Calculated properties

Formula, Symmetry, Case, Method, Atomic volume [A^3/atom]
Ga₂Sb₂Te₅Se, Cm, -, PET-OMat-S+D3(BJ) (machine-learned potential), 31.6
Sn7S5SeTe, R3m, -, DFT-LDA, 24.4
4H-SnS₂, -, -, sX-LDA, 22.4
BiCdBa₂As, Cmc2₁, -, DFT-LDA, 33.8
W₂MoN₆, C222, at 1 GPa, DFT (r2SCAN), 20.5
NbHfN₂, Pmma, -, hybrid DFT (HSE06), 11.0
BaO, P4₂/mnm, -, SevenNet-0 (machine-learned potential), 28.2
NiCoZrHf, Amm2, -, DFT (r2SCAN), 16.0